Computed values

## gaseous Ta(OMe)5, name: pentamethoxotantalum
G0W0@ωB97X-D3(BJ)//ωB97X-D3(BJ) results
remark: not checked against measurements
ionisation energy of occupied level 13, counted from the highest, degenerate levels grouped: 15.8 eV
ionisation energy of occupied level 14, counted from the highest, degenerate levels grouped: 16.1 eV
ionisation energy of occupied level 15, counted from the highest, degenerate levels grouped: 21.7 eV
ionisation energy of occupied level 16, counted from the highest, degenerate levels grouped: 22.0 eV
ionisation energy of occupied level 17, counted from the highest, degenerate levels grouped: 29.9 eV
ionisation energy of occupied level 18, counted from the highest, degenerate levels grouped: 30.5 eV